First-principles data

According to r2SCAN, Bi2Ti4O11 [C2/c] has a bulk modulus B_0 of 125 GPa.
At the r2SCAN level, antiperovskite Mn3SnN shows a ρ_calc of 7.21 g/cm3, a signed distance to the hull of all other phases (positive above) of -8 meV/atom, an E_coh per atom of 3.87 eV/atom and a DOS at E_F of 0.32 per eV per atom.
According to r2SCAN, the (331) surface of Mn2CrAl [Fm-3m] has a workfunction of 4.45 eV.
At the r2SCAN level, orthorhombic PaMnGe [Pnma, #62] shows a mean atomic volume of 19.0 Å^3/atom.